When ordered Mg0.9375Cd0.0625SnO3 (No. 146) is calculated with r2SCANh, the calculated band gap is 4.1 eV.
We ran r2SCAN meta-GGA on Au5Mg2 (No. 15) and found that its calculated band gap is 0.0 eV.
We ran G0W0 with spin-orbit coupling on Zn3TeS2 (No. 36) and found that its calculated band gap is 3.1 eV.
We ran HSE06 hybrid DFT on LaSrH5 (No. 109) and found that its calculated band gap is 2.0 eV.
When MnCa4O6 (No. 167) is calculated with HSE06 hybrid DFT, the calculated band gap is 4.2 eV.
When ordered Mg0.75Zn0.25Se (No. 215) (start: r²SCAN) is calculated with GW (G0W0 from r2SCAN), the calculated band gap is 4.0 eV.
When Pa3AuLi12Se16 (No. 5) is calculated with HSE06 hybrid DFT, the calculated band gap is 1.1 eV.
When Bi10Mo3O24 (C2) is calculated with DD-r2SCANH with spin-orbit coupling, the calculated band gap is 4.2 eV.
We ran HSE06 hybrid DFT on Ag2PbHgTeSe3 (Cm) and found that its calculated band gap is 0.0 eV.
When Sr10O25P6 (No. 143) is calculated with HSE06 hybrid DFT, the calculated band gap is 4.3 eV.
We ran evGW0 on ordered Ba0.5Ca0.5O2 (No. 2) and found that its calculated band gap is 6.2 eV.
When TbLiS2 (No. 166) is calculated with HSE06 hybrid DFT (remark: 4f levels left out), the calculated band gap is 2.8 eV.
We ran r2SCAN meta-GGA on Rh6NbZr (No. 194) and found that its calculated band gap is 0.0 eV.
When HfSc4N4 (No. 166) is calculated with HSE06 hybrid DFT, the calculated band gap is 0.0 eV.
When Ca2MgB2O6 (No. 12) is calculated with HSE06 hybrid DFT, the calculated band gap is 6.2 eV.
We ran HSE06 hybrid DFT on Rb2BaNb2O7 (C2/m) and found that its calculated band gap is 3.1 eV.